Calculated properties

- amorphous InGaZnO4, O atom (bonded to 2 In and 1 Zn; 3.79 Å from the defect) at interstitial H (charge -1; as a hydroxyl; nearest metals Ga at 2.4 Å, Ga at 2.5 Å, Ga at 2.7 Å, In at 2.8 Å and Ga at 2.9 Å): LAK on r2SCAN geometries (remark: such values missed their lab check; a learned potential made the glass; it may ionize in a larger cell; metals trap two of the electrons, and in HSE06 such forms are almost never as stable as charge +1) ¹⁷O quadrupole coupling C_Q (eQV_zz/h) 4.28 MHz